Ga5AlP2As4 (Pmm2, No. 25) / PBEsol / K_0 75 GPa
CrCo2Ni9 (P4/mmm, No. 123) / LDA / K_0 256 GPa
C4H20B4F2N2O6 (P-1), at 3 GPa / HSE06+D3(BJ) / K_0 28 GPa
Rb2TeCl4I2 (I4/m) / PET-OMat-S (machine-learned potential) / K_0 6 GPa